Calculated properties

crystal, symmetry, system, method, remark, result
1T-stannic selenide, -, +2.25% uniaxial strain along [11-20], PBE+D3(BJ), -, "energy relative to the unstrained cell 3.324 meV/atom; uniaxial stress, positive in tension 1.811 GPa"
ordered Ge0.5Si0.5, "Fm-3m, #225", -, r2SCAN meta-GGA, -, volume 17.6 Å³/atom
lithium zinc orthophosphate, "I-4, #82", -, DFT (PBEsol), -, hole mass (harmonic mean over directions) 2.721 m_e
ZnBeSeTe, "R3m, #160", -, DFT (PBEsol), doubtful, mean electronic relative permittivity 7.657; long-wavelength refractive index (mean over directions) 2.767
CdZnTe2, P-4m2, -, GW (G₀W₀@PBE), -, theoretical smallest direct gap 1.660 eV
HfW5Si9, "Fmm2, #42", -, DFT (PBE), -, density of states within about 0.4 eV of the Fermi level 0.182 states/eV per atom
ordered WS1.5Te0.5, "Pmn21, #31", -, DFT-LDA, -, hole mass (harmonic mean over directions) 1.520 m_e
cubic perovskite lead(II) zirconate, -, -, HSE06@PBE, -, theoretical smallest direct gap 3.495 eV
Ta2HfCN2, "P3m1, #156", -, DFT (PBEsol), -, formation energy -1.19 eV/atom
beta-quartz germanium(IV) oxide, "P6222, #180", -, DFT (PBE), doubtful: it includes the strain energy of another functional's geometry, energy relative to the P41212 structure 55.91 meV/atom
Mg2CdZnO4, P4/mmm, -0.5% biaxial strain in the (100) plane, WC, -, "energy relative to the unstrained cell 0.485 meV/atom; mean in-plane stress, positive in tension -1.343 GPa"
Ni3Ag3Sn2, Pmm2, +1.6% uniaxial strain along [001], DFT (PBE), -, "density of states within about 0.2 eV of the Fermi level 0.605 states/eV per atom; energy relative to the unstrained cell 0.376 meV/atom; uniaxial stress, positive in tension 0.658 GPa"
InCdScO4, "Imma, #74", +3% uniaxial strain along [100], DFT (PBE), -, lattice constant a 6.668 Å; lattice constant b 6.535 Å; lattice constant c 9.084 Å; density 5.641 g/cm³; mean distance to the nearest neighbour 2.173 Å; shortest distance from In to its first shell of neighbours 2.211 Å
NiTi3Si4, "Pmm2, #25", at 16 GPa, DFT (PBE), -, lattice constant a 3.692 Å; lattice constant b 7.346 Å; lattice constant c 3.692 Å; density 5.217 g/cm³; mean distance to the nearest neighbour 2.571 Å
Pt6FeMn, "P4/mmm, #123", -0.8% biaxial strain in the (100) plane, DFT (PBEsol), -, lattice constant c 7.674 Å; density 18.55 g/cm³; mean distance to the nearest neighbour 2.705 Å; shortest distance from Pt to its first shell of neighbours 2.696 Å; longest distance from Pt to its first shell of neighbours 2.751 Å; strain normal to the (100) plane 0.906 %
ordered WGe0.5Si1.5, "P2/m, #10", +3.38% shear strain between [001] and [010], PBEsol+SOC, -, density of states within about 0.4 eV of the Fermi level 0.165 states/eV per atom
SnSrAu2O4, "P-3m1, #164", -, MACE-MPA-0 (machine-learned potential), -, elastic constant C44 12.83 GPa
ordered GaP0.8As0.2, "R3m, #160", +0.8% uniaxial strain along [1-100], SevenNet-l3i5 (machine-learned potential), -, volume 21.4 Å³/atom
GaIn2Sb3, "I-4m2, #119", -, PBEsol+D3, -, formation energy -0.07 eV/atom
Ti2SnBa3O9, "P4/mmm, #123", at 4 GPa, DFT (PBEsol), -, theoretical smallest direct gap 1.947 eV
AlGa2Sb3, "C2/m, #12", +1% biaxial strain in the (001) plane, r2SCAN meta-GGA, -, volume 23.5 Å³/atom
ordered GeS0.5Se0.5, -, "isolated sheet, +2% biaxial strain in its plane", HSE06 hybrid DFT, -, theoretical smallest direct gap 1.694 eV
InAlAsSb, "Pmm2, #25", -, GW (G₀W₀@PBEsol), -, theoretical band gap 0.71 eV
TiSi3O8, "Cmmm, #65", -2.4% biaxial strain in the (100) plane, rigid-ion Morse (force field), -, volume 8.6 Å³/atom